Crystal, Symmetry, Case, Functional, Remark, γ_surf [J m⁻²], experimental value
TiO2(010) surface, #62, 5.5 Å film, RPBE+U, doubtful: it includes the strain energy of another functional's geometry, 0.23, "TiO2 (rutile, P42/mnm): mean surface energy = 2.2 J/m² (surface enthalpy)"
NiCuSb2(11-20) surface, #164, 8.1 Å film, LDA, doubtful: it includes the strain energy of another functional's geometry, 1.03, -
baddeleyite-type TaNO(001) surface, -, 7.7 Å film, PBEsol, doubtful: it includes the strain energy of another functional's geometry, 1.89, -
VCo2NiSi2(010) surface, #11, 3.5 Å film, MACE-MPA-0 (machine-learned potential), -, 2.07, -
TaNbP2(11-20) surface, #187, 4.9 Å film, PBE, doubtful: it includes the strain energy of another functional's geometry, 2.41, -
stishovite (SiO2), P42/mnm, "(101) surface, 4.5 Å film", rVV10, doubtful: it includes the strain energy of another functional's geometry, 1.09, "SiO2 (amorphous): mean surface energy = 0.259 J/m² (296 K, surface enthalpy, dried precipitated silica gel, heat of solution calorimetry)"
CdZn4Se5(11-20) surface, #160, 4.1 Å film, rev-vdW-DF2, doubtful: it includes the strain energy of another functional's geometry, 0.36, -
WMo(001) surface, #74, 4.4 Å film, r2SCAN, -, 3.08, -
SnGeO4, P21/c, "(001) surface, 4.9 Å film", PBE+D3(BJ), doubtful: it includes the strain energy of another functional's geometry, 1.45, -
SnSiO4(100) surface, #113, 8.9 Å film, vdW-DF-cx, doubtful: it includes the strain energy of another functional's geometry, 1.29, -
CuSe, F-43m, "(110) surface, 9.6 Å film", r2SCAN, -, 0.48, -
Pb5S2Se2Te(100) surface, #107, 4.3 Å film, PBEsol, -, 0.24, -
orthorhombic ZnSiN2, Pna21, "(100) surface, 10.5 Å film", PBE, doubtful: it includes the strain energy of another functional's geometry, 2.12, -
TiMoSi4(110) surface, #22, 8.2 Å film, RPBE, doubtful: it includes the strain energy of another functional's geometry, 2.12, -
PdCoO2 delafossite(11-20) surface, -, 8.4 Å film, PBEsol, -, 1.73, -
wurtzite HgSe(11-20) surface, -, 4.4 Å film, PET-MAD-S 1.6+D3(BJ) (machine-learned potential), -, 0.27, -
BaCd2P2(11-20) surface, #164, 6.7 Å film, PET-OMAD-S (machine-learned potential), -, 0.65, -
rock salt LuBi(001) surface, -, 12.4 Å film, revPBE, doubtful: it includes the strain energy of another functional's geometry, 0.42, -
Rb2Pd3Se4(010) surface, #70, 8.3 Å film, PBEsol, -, 0.78, -
CdZnSe2(11-20) surface, #160, 4.2 Å film, revPBE+D3(BJ), doubtful: it includes the strain energy of another functional's geometry, 0.48, -
WMoGe2Si2(010) surface, #38, 4.6 Å film, PBE, -, 1.81, -
Ga2Al2P3Cl3(100) surface, #5, 20.5 Å film, vdW-DF-C09, doubtful: it includes the strain energy of another functional's geometry, 0.72, -
Hf3Zr(11-20) surface, #187, 4.8 Å film, PBE, -, 1.77, -
ZrTiO4(001) surface, #12, 7.2 Å film, MACE-MPA-0 (machine-learned potential), -, 1.34, -
monoclinic ZnWO4(001) surface, -, 9.9 Å film, PET-MAD-S 1.6 (machine-learned potential), -, 1.03, -
InAl2P3, P3m1, "(11-20) surface, 8.0 Å film", PBE, -, 0.72, -
PtPdSi(100) surface, #119, 6.1 Å film, PW91, doubtful: it includes the strain energy of another functional's geometry, 1.24, -
SnCdSeTe(11-20) surface, #160, 4.3 Å film, PET-OMat-S (machine-learned potential), -, 0.07, -
B1 NbC(001) surface, -, 4.4 Å film, LDA, doubtful: it includes the strain energy of another functional's geometry, 2.00, NbC (Fm-3m): mean surface energy = 2.35 J/m²
BeNi(110) surface, #221, 5.5 Å film, WC, doubtful: it includes the strain energy of another functional's geometry, 2.56, -
Sr2HfSnO6(100) surface, #87, 8.7 Å film, MACE-MPA-0 (machine-learned potential), -, 1.19, -
BeZnS2(11-20) surface, #160, 7.2 Å film, PET-OMat-S (machine-learned potential), -, 0.38, -